Simulation summary

formula	symmetry	system	functional	remark	WF [eV]	experimental value
MoSi₂ (molybdenum disilicide)	-	(2 1 1̄)-oriented surface, C11b structure, unreconstructed, vicinal to (110), third lowest-energy edge termination in PBEsol at midway chemical potentials, whose least coordinated atom is Mo with 5 neighbours, with 1 fewer Si atom per period than the crystal and its terraces would have	RPBE on rescaled PBEsol geometries	not checked against measurements	3.53	-
NiSi	Pnma	(110) surface, outer planes as cut: Ni2/Si/Si/Ni at depths of 0.0/0.5/0.9/1.4 Å, axes: 5.2 × 3.4 × 5.6 Å	r2SCAN+rVV10//rev-vdW-DF2	not checked against measurements	4.57	NiSi (Pnma): work function = 4.82 eV